reaction Rh(EtCp)(cod)* → Rh(cyclo[CH2CH2CHCHCH2CHCHCH])(EtCp)* + H* on Rh(211) precovered with 11.2 H per nm², 1.78 nm² cell, cod: 1,5-cyclooctadiene
functional: harmonic transition-state theory on RPBE//rev-vdW-DF2
remark: the barrier may be too high, as the path starts above the reactants' lowest state; may be too fast, as any rise to the separated fragments isn't counted
log10 of the reactive sticking probability at 300 °C, assuming no blocking by the layer: -26.8

elementary step CH₃OH* → CH₂OH* + H* on the Ru(101̄5) surface precovered by 1.2 chd nm⁻², 1.69 nm² cell, chd: 1,3-cyclohexadiene
functional: harmonic transition-state theory on r2SCAN+rVV10//rev-vdW-DF2
remark: the same calculation in rev-vdW-DF2 missed its lab check on clean surfaces' barriers; any barrier to entering the layer is left out
log10 of the reactive sticking probability at 300 °C, assuming no blocking by the layer: -0.1

the reaction BH3* → BH2* + H* on Mo(321) precovered with 10.8 F per nm², 1.11 nm² cell
functional: harmonic transition-state theory on r2SCAN+rVV10//rev-vdW-DF2
remark: the same calculation in rev-vdW-DF2 missed its lab check on clean surfaces' barriers; any barrier to entering the layer is left out
log10 of the reactive sticking probability at 300 °C, assuming no blocking by the layer: 0.0

reaction Ir(EtCp)(CO)2* → Ir(EtCp)(CO)* + CO* on Ir(111) precovered with 1.9 (EtCp) per nm², lateral cell area: 1.61 nm²
functional: harmonic transition-state theory on r2SCAN+rVV10//rev-vdW-DF2
remark: the same calculation in rev-vdW-DF2 missed its lab check on clean surfaces' barriers; may be too fast, as any rise to the separated fragments isn't counted
log10 of the reactive sticking probability at 300 °C, assuming no blocking by the layer: 0.0

CoH(PF₃)₄(ads) → Co(PF₃)₄(ads) + H(ads) on CoSi₂(111) (Si termination, I precoverage 4.7 nm⁻²), lateral cell area: 1.49 nm²
functional: harmonic transition-state theory on RPBE//rev-vdW-DF2
remark: may be too fast, as any rise to the separated fragments isn't counted
log10 of the reactive sticking probability at 300 °C, assuming no blocking by the layer: -23.6

reaction Cu(iPr-amd)* → Cu* + iPr-amd* on Al-terminated θ-CuAl2(001) precovered with 16.4 H per nm², 1.83 nm² cell, iPr-amd: N,N'-diisopropylacetamidinate
functional: harmonic transition-state theory on optB88-vdW//rev-vdW-DF2
remark: the same calculation in rev-vdW-DF2 missed its lab check on clean surfaces' barriers; the surface itself rearranges; the layer rearranges into a higher form than its reference, and a lower one may exist; may include a further rebuilding of the surface; the barrier may be far too high, as the top wasn't joined to the reactant; any barrier to entering the layer is left out; no saddle, as the path falls straight to the products; may be too fast, as any rise to the separated fragments isn't counted
log10 of the reactive sticking probability at 300 °C, assuming no blocking by the layer: 0.0